* Ba3CrU2O9 (Cm): r2SCAN+U nearest neighbours (Cr–O) 1.99 Å, nearest neighbours (U–O) 2.14 Å, nearest neighbours (Ba–O) 2.94 Å
* Ba<sub>2</sub>Pt<sub>4</sub>InGa<sub>3</sub> (No. 115): r2SCAN nearest neighbours (Pt–Ga) 2.57 Å, nearest neighbours (Pt–In) 2.70 Å, nearest neighbours (Ba–Pt) 3.40 Å
* ReO<sub>3</sub>Cl (No. 14): r2SCAN+rVV10 nearest neighbours (Re–O) 1.70 Å, nearest neighbours (Re–Cl) 2.22 Å
* UWO<sub>5</sub> (No. 17): r2SCAN+U nearest neighbours (W–O) 1.73 Å, nearest neighbours (U–O) 2.05 Å
* Ba<sub>3</sub>SrGa (No. 12): r2SCAN nearest neighbours (Sr–Ga) 3.18 Å, nearest neighbours (Ba–Ga) 3.26 Å
* RbZn2AsH2 (Cmcm): r2SCAN nearest neighbours (Zn–H) 1.75 Å, nearest neighbours (Zn–As) 2.53 Å, nearest neighbours (Rb–H) 3.35 Å
* LaInOSe<sub>2</sub> (No. 129): r2SCAN nearest neighbours (La–O) 2.40 Å, nearest neighbours (In–Se) 2.51 Å
* Sr<sub>2</sub>BiSbS<sub>5</sub> (No. 36): r2SCAN+rVV10 nearest neighbours (Sb–S) 2.56 Å, nearest neighbours (Bi–S) 2.70 Å, nearest neighbours (Sr–S) 3.00 Å
* MgInVO<sub>4</sub> (No. 76): r2SCAN+U nearest neighbours (Mg–O) 2.00 Å, nearest neighbours (V–O) 2.01 Å, nearest neighbours (In–O) 2.16 Å
* Y<sub>5</sub>In<sub>4</sub> (No. 193): r2SCAN nearest neighbours (Y–In) 3.14 Å, nearest neighbours (Y–Y) 3.34 Å
* VNi<sub>3</sub>Rh (No. 8): r2SCAN nearest neighbours (Ni–Ni) 2.48 Å, nearest neighbours (V–Ni) 2.48 Å, nearest neighbours (V–Rh) 2.51 Å
* SrCa<sub>2</sub>Rh<sub>6</sub>P<sub>6</sub> (No. 71): r2SCAN nearest neighbours (P–P) 2.22 Å, nearest neighbours (Rh–P) 2.31 Å, nearest neighbours (Ca–P) 3.14 Å, nearest neighbours (Sr–P) 3.15 Å
* Ti<sub>6</sub>AlP<sub>2</sub> (No. 189): r2SCAN nearest neighbours (Ti–Al) 2.51 Å, nearest neighbours (Ti–P) 2.51 Å
* C<sub>30</sub>H<sub>28</sub>S<sub>2</sub> (No. 2): r2SCAN+rVV10 nearest neighbours (C–H) 1.08 Å, nearest neighbours (C–C) 1.21 Å, nearest neighbours (C–S) 1.72 Å
* CoPd<sub>4</sub>Ag (No. 123): r2SCAN nearest neighbours (Co–Pd) 2.62 Å, nearest neighbours (Ag–Ag) 2.74 Å, nearest neighbours (Pd–Pd) 2.74 Å
* TiCrGe (No. 62): r2SCAN nearest neighbours (Cr–Ge) 2.49 Å, nearest neighbours (Ti–Ge) 2.62 Å
* KAgMnBr<sub>5</sub> (No. 15): r2SCAN+U+rVV10 nearest neighbours (Mn–Br) 2.47 Å, nearest neighbours (Ag–Br) 2.57 Å, nearest neighbours (K–Br) 3.27 Å
* Sc2Mg5Zn (Amm2): r2SCAN nearest neighbours (Sc–Zn) 2.96 Å, nearest neighbours (Mg–Mg) 3.04 Å, nearest neighbours (Sc–Mg) 3.05 Å
* Au<sub>8</sub>In<sub>2</sub>Al (No. 71): r2SCAN nearest neighbours (Au–Al) 2.54 Å, nearest neighbours (Au–In) 2.81 Å, nearest neighbours (Au–Au) 2.89 Å
* RbBiCrI6 (C2): r2SCAN+U+rVV10 nearest neighbours (Cr–I) 2.77 Å, nearest neighbours (Bi–I) 3.01 Å, nearest neighbours (Rb–I) 3.56 Å
* YPdZn<sub>4</sub> (No. 63): r2SCAN nearest neighbours (Zn–Zn) 2.51 Å, nearest neighbours (Pd–Zn) 2.54 Å, nearest neighbours (Y–Zn) 2.96 Å
* Na2TlUCl6 (R3): r2SCAN+U nearest neighbours (Na–Cl) 2.75 Å, nearest neighbours (U–Cl) 2.78 Å, nearest neighbours (Tl–Cl) 3.13 Å
* NbW<sub>2</sub>Mo (No. 216): r2SCAN nearest neighbours (Nb–Mo) 2.76 Å, nearest neighbours (Nb–W) 2.76 Å, nearest neighbours (W–W) 2.76 Å
* Mn<sub>3</sub>AlC (No. 221): r2SCAN nearest neighbours (Mn–C) 1.98 Å, nearest neighbours (Mn–Al) 2.80 Å